Calculated properties

We ran HSE06+D3(BJ) on Sn substituting for In in Bi2Te3-type In2Te3 (space group R-3m) (1 in 14) and found that its substitution energy is 0.12 eV. We ran HSE06 on a sulfur dopant on an arsenic site (S_As) in InGa5P4As2 (space group C222) (1/4 substitution) (remark: doubtful: it includes the strain energy of another functional's geometry) and found that its substitution energy is 0.87 eV. When a magnesium dopant on a tantalum site (Mg_Ta) in tantalum disilicide (space group P3112) (1/9 substitution) is calculated with PET-OMAD-S (machine-learned potential), the substitution energy is 2.79 eV. We ran r2SCAN on a silver dopant on a rhodium site (Ag_Rh) in L12 TiRh3 (1/24 substitution) and found that its substitution energy is 1.16 eV. We ran optB86b-vdW on an iodine dopant on a tellurium site (I_Te) in KTlTe2 (space group I4/mcm) (1/16 substitution) (remark: doubtful: it includes the strain energy of another functional's geometry) and found that its substitution energy is -1.25 eV. We ran TM on Mo substituting for Ti in L12 TiIr3 (space group Pm-3m) (1 in 8) (remark: doubtful: it includes the strain energy of another functional's geometry) and found that its substitution energy is 1.17 eV. When an indium dopant on a tin site (In_Sn) in NbSnS2Se2 (space group P-3m1) (1/4 substitution) is calculated with HSE06 (remark: doubtful: it includes the strain energy of another functional's geometry), the substitution energy is 0.12 eV. When As substituting for N in NiCN2 (space group Cmcm) (1 in 16) is calculated with PBEsol, the substitution energy is 2.62 eV.